Ta2Mo8AlNi (P-1) was studied in PET-OMat-S (machine-learned potential), where its lowest ω_opt(Γ) (< 0 if imaginary) equals 93.91 cm⁻¹. Re4Fe2PtNi3 (P4mm) was studied in DFT (LDA), where its DOS near EF (about ±0.2 eV) equals 1.089 states/eV per atom, its electron spin polarization in an energy window around EF equals 8.65 % and its largest atomic spin magnetic moment equals 1.811 μ_B. ordered Cd0.25Zn0.75Se0.75Te0.25 (Imm2) was studied in DFT (r2SCAN), where its reciprocal of the direction-averaged inverse hole effective mass equals 0.273 mₑ. Within DFT-PBEsol, V4Co5Sb5 (I-4) (remark: doubtful) is found to have a reciprocal of the direction-averaged inverse hole effective mass of 1.709 mₑ. Within HSE06+D3(BJ), NbSe2 (P63mc) is found to have a DOS near EF (about ±0.4 eV) of 0.613 states/eV per atom. Within PET-OMat-S (machine-learned potential), Zr3V (Cmcm) is found to have an incompressibility of 89 GPa. SrMg3PbN4 (Cm) (ε = +3% along [001], all other strain components zero) was studied in DFT-PBEsol, where its theoretical band gap Eg equals 0.29 eV. Ru2CoPt4Cu (P4/mmm) (-0.5% biaxial strain in the (001) plane) was studied in DFT (r2SCAN) (remark: doubtful), where its volume per atom equals 14.1 Å³/atom. Within DFT-PBEsol, MoPd2 (Fmmm) (fixed CrPd2 cell) is found to have a nearest-neighbor distance averaged over all atoms of 2.668 Å and an average Mo-site bond length (12 nearest neighbors) of 2.679 Å. Within hybrid DFT (HSE06), Fe2PtPdNi2 (P4/mmm) (remark: doubtful: it relaxed to a cell whose proportions differ from the given one's by over 8%) is found to have a polycrystalline transverse sound velocity of 2.357 km s⁻¹ and a θD from elastic constants of 334.3 K. Fe2Ni7 (P-62m) was studied in DFT (r2SCAN), where its formation energy from the elements equals -0.01 eV/atom. Within DFT-PBEsol, Sc2Hf2Pd9Pt3 (Fmm2) is found to have a DOS near EF (about ±0.4 eV) of 0.483 states/eV per atom and an energy relative to the ordered I4/mmm structure of 3.520 meV/atom. Within rev-vdW-DF2, VZr2S3Se3 (R3) is found to have a formation energy from the elements of -1.26 eV/atom. Within hybrid DFT (HSE06), akimotoite (MgSiO3) (R-3) (ε = -4.5% along [1-100], all other strain components zero) is found to have a nearest-neighbor distance averaged over all atoms of 1.777 Å, a shortest Mg–X distance (X in the first shell) of 1.939 Å and a largest Mg–ligand distance in the first coordination shell of 2.157 Å. Within PET-OMat-S (machine-learned potential), SrAg2SnS3Se (P1) (-0.75% [010] uniaxial strain) is found to have an E_strain of 0.090 meV/atom and a σ_uniaxial (tensile > 0) of -0.161 GPa. NaLaZr2O6 (Pmn2_1) was studied in MACE-MPA-0 (machine-learned potential), where its lowest ω_opt(Γ) (< 0 if imaginary) equals 84.94 cm⁻¹. Yb3Ag2HgGe3 (Cm) was studied in DFT-PBEsol, where its formation energy from the elements equals -0.57 eV/atom. Within EAM (force field), Ta7Mo (P4/mmm) (remark: without LO-TO splitting) is found to have a highest Γ-point phonon frequency of 188 cm⁻¹. In2O3 (Pbcn) was studied in HSE06@PBE, where its theoretical band gap Eg equals 2.40 eV. In experiments on In2O3 (bixbyite, Ia-3), the band gap is 2.9 eV (direct). Within DFT (LDA), CuFeBi (P4/nmm) (+0.8% [001] uniaxial strain) is found to have a net magnetic moment μ of 0.76 μB per atom. CH7N7O4 (Pc) (-3% biaxial (001) strain at constant perpendicular cell length) was studied in HISS, where its electron band mass equals 4.73 mₑ. ZnS (P6_3mc) (+0.75% [1-100] uniaxial strain) was studied in hybrid DFT (HSE06), where its theoretical direct band gap equals 3.372 eV. Experimentally, unstrained ZnS (zinc blende, F-43m) has a band gap of 3.68 eV (direct, bulk). CaAg2GeS4 (I-42m) was studied in DFT (r2SCAN), where its volume per atom equals 21.6 Å³/atom. Ca3PdGa3Ge2 (P-62m) (+3% biaxial strain parallel to (0001)) was studied in DFT (r2SCAN), where its volume per atom equals 21.2 Å³/atom.